Simulation summary

Calculations on an O vacancy defect near the interface of an amorphous Al2O3 film with a β-Ga2O3(-201) substrate (3.3 Å into the β-Ga2O3 from interface 1, total charge 0, reaction: the O vacancy + H2 → 2 H on its cations) with r2SCAN (remark: one path at one site in one model; only H's modes are counted, with one too many at the saddle; not checked against measurements) yield a ZPE correction to the forward barrier (H) of 0.009 eV, a ΔZPE of the forward barrier for D of 0.006 eV, a zero-point shift of the backward barrier, protium of -0.042 eV, a ΔZPE of the reverse barrier with deuterium of -0.030 eV, a zero-point energy correction to the reaction energy, with hydrogen of 0.051 eV and a ZPE(final state) − ZPE(initial state), D isotope of 0.036 eV.
With B2GP-PLYP-D3(BJ)//ωB97X-D3(BJ), we obtain for the gas-phase dissociation (SiMe2OMe)2O → CH3Si(O)(CH3)OSi(CH3)2OCH3 + CH3 (parent molecule: 1,3-dimethoxytetramethyldisiloxane) (remark: not checked against measurements) a dissociation energy at 0 K of 3.94 eV.
With transition-state theory on rev-vdW-DF2//r²SCAN+rVV10, we obtain for the reaction SiH3Me → SiH2Me* + H* (opening one of the surface's Si-Si bonds; SiH3Me = methylsilane) on Si(100)-(2×1):Cl with one Cl per dimer atom (at a gas pressure of 10 Pa, in a 1.18 nm² simulation cell) (remark: this method missed its lab check on sticking probabilities; a higher saddle may lie on the way; with estimated vibrations) a log k (base 10, k in s⁻¹) for the surface reaction from the adsorbed state at 250 °C of -8.7.
Calculations on a Ga atom (bonded to 5 O; 3.61 Å from the defect) at an O vacancy holding one H (charge +1; as H on metal; the missing O was bonded to 1 Ga and 3 Zn; nearest metals Zn at 1.7 Å, Zn at 1.9 Å, Zn at 2.1 Å, Ga at 2.7 Å and In at 3.5 Å) in amorphous InGaZnO_x (In/Ga/Zn molar ratio 1/2/1) with r2SCAN (remark: such values missed their lab check; a learned potential made the glass) yield a ⁷¹Ga quadrupolar coupling constant C_Q of 10.0 MHz and an electric field gradient asymmetry parameter of 0.82.
Calculations on gaseous MoFCl4 (name: tetrachlorofluoromolybdenum) with ωB97X-D3(BJ) yield a d(Mo–F) of 1.799 Å, a shortest central atom–ligand distance d(Mo–Cl) of 2.208 Å, a longest center-to-ligand Mo–Cl distance of 2.284 Å, a smallest angle subtended at molybdenum by two bonded chlorine atoms of 91 °, a maximum Cl–Mo–Cl valence angle of 177 ° and a smallest Cl–Mo–F bond angle of 88 °.
With r2SCAN, we obtain for Lu4NiGa12 (Im-3m) (r2SCAN structure) a Fermi velocity averaged over the Fermi surface of 7.02 ×10⁵ m/s.
With r²SCAN+rVV10, we obtain for Cu(111) with a top layer of composition Cu0.75Ir0.25 (remark: the added element's arrangement is assumed) a vacuum work function of 5.2 eV.
Calculations on a suspended (001)-oriented film, 1.93 nm in thickness, of tetragonal Al3Ti (I4/mmm, No. 139) (D022 structure, 9 atomic layers, both faces Al-terminated, 300 K, current along [010]) with r2SCAN (remark: not checked against measurements) yield a Sharvin conductance per unit width of 8.45 G₀/nm, a conductance per unit cross-section in the ballistic limit of 0.340 ×10¹⁵ S/m², a ratio of ballistic conductance per cross-sectional area to that of the bulk of 0.617 and a fraction of bulk conductivity at the same constant scattering time of 0.499.
With r²SCAN with semicore states, we obtain for an O atom (bonded to 2 In, 1 Ga and 1 Zn at 2.04 to 2.15 Å) in amorphous InGaZnO_x (In/Ga/Zn molar ratio 2/2/1) (quenched, defect-free, sample ID 1) (remark: such values missed their lab check; a learned potential made the glass; the sign means little, as η is near 1) a ¹⁷O quadrupole coupling constant (C_Q) of 3.19 MHz.
With LAK on r²SCAN geometries, we obtain for bulk SiGe (F-43m) in which Bi substitutes for 6.25% of the Ge (N_Bi = 1.5×10²¹ cm⁻³) (long-range-ordered alloy, regularly spaced neutral dopants, constrained to the pristine r2SCAN cell, no SO coupling) (remark: not checked against measurements; the Fermi level is uncertain; the sampled k-points may miss some valleys) a height of the Fermi level above the conduction band bottom of 0.352 eV.
Calculations on SiMe3(OMe) adsorbed on amorphous Si2N2O with 1.7 NH2, 3.4 OH and 3.4 NH per nm² (not dissociated, surface concentration 0.85E14 cm-2) with RPBE-D3//r²SCAN+rVV10 (remark: not checked against measurements; one small patch, and a learned potential made the glass; the surface is metastable, as it has a lower form) yield an adsorption energy, negative when adsorption is favourable of -0.76 eV.
Calculations on lone In atom on a substrate-free pristine 1H-WSe2 single layer (transition-state structure for through-plane migration across the sheet) with r²SCAN+rVV10 yield a sheet deformation energy of 6.90 eV.